ZrNi3Si2 (space group P6/mmm) by BEEF-vdW → net magnetic moment μ 0.18 μB per atom